DFT results

Cs2Np2SnSe6 (C2/m) by r²SCAN+rVV10 => V_zz at the Cs nucleus -10.5 ×10²¹ V/m², EFG asymmetry (Cs) 0.20, absolute value of the nuclear quadrupole coupling constant of cesium 0.875 MHz, highest pure quadrupole resonance frequency of cesium 0.187 MHz, V_zz at the Sn nucleus -1.54 ×10²¹ V/m², EFG asymmetry (Sn) 0.39
monoclinic C12H8MnN8 (P2_1, #4) by r²SCAN+rVV10 => V_zz at the Mn nucleus -1.83 ×10²¹ V/m², EFG asymmetry (Mn) 0.60, absolute value of the nuclear quadrupole coupling constant of manganese 14.6 MHz, highest pure quadrupole resonance frequency of manganese 4.12 MHz
orthorhombic AgGa3Sc2 (Pmm2, #25) by DFT (r2SCAN) => V_zz at the Ag nucleus 13.8 ×10²¹ V/m², EFG asymmetry (Ag) 0.14
tetragonal GaInRh4Sc2 (P4/mmm, #123) by DFT (r2SCAN) => V_zz at the Ga nucleus -0.23 ×10²¹ V/m², EFG asymmetry (Ga) 0.00, absolute value of the nuclear quadrupole coupling constant of gallium 0.965 MHz, highest pure quadrupole resonance frequency of gallium 0.483 MHz
monoclinic Ag2AuSr6 (P2_1/c, #14) by DFT (r2SCAN) => V_zz at the Ag nucleus -3.45 ×10²¹ V/m², EFG asymmetry (Ag) 0.97
orthorhombic Ge2IrNi (Pmn2_1, #31) by DFT (r2SCAN) => V_zz at the Ni nucleus 2.84 ×10²¹ V/m², EFG asymmetry (Ni) 0.50, absolute value of the nuclear quadrupole coupling constant of nickel 11.1 MHz, highest pure quadrupole resonance frequency of nickel 5.80 MHz
monoclinic Cu3PdZn6 (P2_1/m, #11) by DFT (r2SCAN) => V_zz at the Pd nucleus 2.07 ×10²¹ V/m², EFG asymmetry (Pd) 0.51, absolute value of the nuclear quadrupole coupling constant of palladium 33.0 MHz, highest pure quadrupole resonance frequency of palladium 9.47 MHz
orthorhombic AuBaIn2 (Cmcm, #63) by DFT (r2SCAN) => V_zz at the Ba nucleus 10.2 ×10²¹ V/m², EFG asymmetry (Ba) 0.69, absolute value of the nuclear quadrupole coupling constant of barium 58.2 MHz, highest pure quadrupole resonance frequency of barium 31.3 MHz, V_zz at the In nucleus 6.63 ×10²¹ V/m², EFG asymmetry (In) 0.57
trigonal Br6Li2Zr (P-31m, #162) by r²SCAN+rVV10 => V_zz at the Li nucleus -0.006 ×10²¹ V/m², EFG asymmetry (Li) 0.00, absolute value of the nuclear quadrupole coupling constant of lithium 0.0059 MHz, highest pure quadrupole resonance frequency of lithium 0.0029 MHz, V_zz at the Zr nucleus 0.176 ×10²¹ V/m², EFG asymmetry (Zr) 0.00
orthorhombic KLiO4Pu2 (Cmcm, #63) by r²SCAN+U => V_zz at the K nucleus -1.21 ×10²¹ V/m², EFG asymmetry (K) 0.65, absolute value of the nuclear quadrupole coupling constant of potassium 1.77 MHz, highest pure quadrupole resonance frequency of potassium 0.944 MHz, V_zz at the Li nucleus 0.092 ×10²¹ V/m², EFG asymmetry (Li) 0.77
orthorhombic Au2Ca (Imma, #74) by DFT (r2SCAN) => V_zz at the Ca nucleus -0.36 ×10²¹ V/m², EFG asymmetry (Ca) 0.66, absolute value of the nuclear quadrupole coupling constant of calcium 0.353 MHz, highest pure quadrupole resonance frequency of calcium 0.072 MHz
monoclinic NbSe6Ti2 (C2/m, #12) by r²SCAN+rVV10 => V_zz at the Ti nucleus -2.88 ×10²¹ V/m², EFG asymmetry (Ti) 0.13, absolute value of the nuclear quadrupole coupling constant of titanium 17.2 MHz, highest pure quadrupole resonance frequency of titanium 3.68 MHz, V_zz at the Nb nucleus -6.38 ×10²¹ V/m², EFG asymmetry (Nb) 0.22
tetragonal FeMn2Rh3 (P4/mmm, #123) by DFT (r2SCAN) => V_zz at the Mn nucleus -0.34 ×10²¹ V/m², EFG asymmetry (Mn) 0.00, absolute value of the nuclear quadrupole coupling constant of manganese 2.72 MHz, highest pure quadrupole resonance frequency of manganese 0.815 MHz, V_zz at the Fe nucleus 0.44 ×10²¹ V/m², EFG asymmetry (Fe) 0.00
tetragonal K2RaSnTe4 (I-42m, #121) by r²SCAN+rVV10 => V_zz at the Sn nucleus 0.60 ×10²¹ V/m², EFG asymmetry (Sn) 0.00, V_zz at the Te nucleus 54.9 ×10²¹ V/m², EFG asymmetry (Te) 0.15
cubic CrFe6V (Pm-3, #200) by DFT (r2SCAN) => V_zz at the V nucleus 0.00 ×10²¹ V/m², V_zz at the Cr nucleus 0.00 ×10²¹ V/m², V_zz at the Fe nucleus -4.19 ×10²¹ V/m², EFG asymmetry (Fe) 0.35
monoclinic CCsFO2 (P2_1/m, #11) by DFT (r2SCAN) => V_zz at the Cs nucleus 4.70 ×10²¹ V/m², EFG asymmetry (Cs) 0.59, absolute value of the nuclear quadrupole coupling constant of cesium 0.390 MHz, highest pure quadrupole resonance frequency of cesium 0.080 MHz, V_zz at the C nucleus -3.79 ×10²¹ V/m², EFG asymmetry (C) 0.12